First-principles data

At the HSE06 with spin-orbit coupling level, LaSbTe₃ in R3m shows a Rashba coefficient of the conduction edge in HSE06 of 3.27 eV Å, an overall share of the conduction edge's spins on one axis in HSE06 of 50 %, an excess of the least direct gap over the band gap with spin-orbit coupling in HSE06 of 0.00 eV, an overall share of the valence edge's spins on one axis in HSE06 of 50 % and a valley splitting of the valence edge in HSE06 of 0.000 meV.